{"formula": "zinc-blende GaP", "case": "complex of a Te-on-P substitution and a P-site vacancy (Te(P)–V(P))", "xc": "HSE06 hybrid DFT", "remark": "Te_P–v_P can rearrange into a lower defect; shallow levels aren't counted", "highest stable charge [e]": 2, "lowest stable charge [e]": 0}
{"formula": "diamond-cubic Ge", "case": "complex of a C substitutional and a N substitutional (C(Ge)–N(Ge))", "xc": "HSE06 hybrid DFT", "remark": "shallow levels aren't counted", "highest stable charge [e]": 0, "lowest stable charge [e]": -3}
{"formula": "β-Si3N4", "sg": "P63/m", "case": "P on Si's site next to interstitial O", "xc": "HSE06 hybrid DFT", "remark": "shallow levels aren't counted", "highest stable charge [e]": 1}
{"formula": "C", "sg": "Fd-3m", "case": "N on C's site next to N on C's site", "xc": "HSE06 hybrid DFT", "remark": "shallow levels aren't counted", "highest stable charge [e]": 1, "lowest stable charge [e]": 0}